compound & symmetry & system & method & remark & result \\
\hline
Ti₅Co₂ & C2/c, no. 15 & neutral Coᵢ, supercell size: 28 atoms & r2SCAN meta-GGA & doubtful: the average over energy may be far from the value at the Fermi level itself, and can even change the other way & average DOS within approximately ±0.4 eV of the Fermi level 0.873 states/eV per atom \\
CsCl-type ScAu & - & Cd_Sc, 1/16 substitution & HSE03 & - & average DOS within approximately ±0.4 eV of the Fermi level 0.534 states/eV per atom \\
Pd₄Ag₃Te & I4/mmm, no. 139 & neutral V_Pd, supercell size: 32 atoms & DFT (PBEsol) & - & average DOS within approximately ±0.4 eV of the Fermi level 0.445 states/eV per atom \\
La₄PtSeS₂ & P2/m, no. 10 & Te_Se, 1/4 substitution & DFT (PBEsol) & - & average DOS within approximately ±0.4 eV of the Fermi level 0.641 states/eV per atom \\
C15b YbCu₄In & - & - & r2SCAN-L & - & average DOS within approximately ±0.4 eV of the Fermi level 0.456 states/eV per atom \\
In4N3As & Cm & Al substituting for In (next to 4 N), 1 in 16 & DFT (PBEsol) & - & average DOS within approximately ±0.4 eV of the Fermi level 0.100 states/eV per atom \\
TaMoSi & P6̄2m, no. 189 & Sb_Si (6-fold site), 1/9 substitution & r2SCAN meta-GGA & - & average DOS within approximately ±0.4 eV of the Fermi level 0.325 states/eV per atom \\
Ba₂Mg₄Sn₃Sb & P4̄m2, no. 115 & Si_Sb, 1/4 substitution & DFT (PBEsol) & doubtful & average DOS within approximately ±0.4 eV of the Fermi level 0.254 states/eV per atom \\
Fe4Pt3Pd & P4/mmm & neutral H interstitial, 32-atom cell & MS-PBEl & - & average DOS within approximately ±0.4 eV of the Fermi level 0.627 states/eV per atom; degree of spin polarisation around EF -48.30 %; net spin magnetisation per cell 55.07 Bohr magnetons; maximum spin magnetic moment on a single atom 3.153 Bohr magnetons \\
Zr₂NbAu & P4/mmm, no. 123 & - & r2SCAN meta-GGA & - & average DOS within approximately ±0.4 eV of the Fermi level 0.980 states/eV per atom \\
Sr₂AgPdAu₈ & P6̄m2, no. 187 & - & WC & doubtful & average DOS within approximately ±0.4 eV of the Fermi level 0.302 states/eV per atom \\
La3Ga3Al8 & Immm & Zn substituting for Ga (12-fold site), 1 in 9 & DFT (PBEsol) & - & average DOS within approximately ±0.4 eV of the Fermi level 0.345 states/eV per atom \\
Pt₂S₃ & C2/m, no. 12 & B_S (site 3 of 3), 1/18 substitution & GAM & - & average DOS within approximately ±0.4 eV of the Fermi level 0.206 states/eV per atom \\
TaW₃S₂Se₆ & P3m1, no. 156 & As_S (site 2 of 2), 1/6 substitution & GFN1-xTB (tight binding) & - & average DOS within approximately ±0.4 eV of the Fermi level 0.436 states/eV per atom \\
Zr3Sc5Pb8 & Cm & - & SCAN & - & average DOS within approximately ±0.4 eV of the Fermi level 0.557 states/eV per atom \\
Zr₃W₃Al₂C₄ & P3̄m1, no. 164 & neutral C_Al, supercell size: 48 atoms & HSE06 hybrid DFT & - & average DOS within approximately ±0.4 eV of the Fermi level 0.309 states/eV per atom \\